Calculated properties

orthorhombic Fe3Cu intermetallic [Cmmm]; DFT-r2SCAN; 3d-projected electron count per Fe site in the occupied bands: 6.8; band center ε_3d − E_F of occupied Fe states: -2.49 eV; 3d-projected electron count per Cu site in the occupied bands: 9.7; band center ε_3d − E_F of occupied Cu states: -3.27 eV
triclinic HfZr3Nb intermetallic [P-1]; DFT-r2SCAN; 5d-projected electron count per Hf site in the occupied bands: 3.0; band center ε_5d − E_F of occupied Hf states: -1.49 eV; 4d-projected electron count per Zr site in the occupied bands: 3.1; band center ε_4d − E_F of occupied Zr states: -1.48 eV; 4d-projected electron count per Nb site in the occupied bands: 4.3; band center ε_4d − E_F of occupied Nb states: -1.54 eV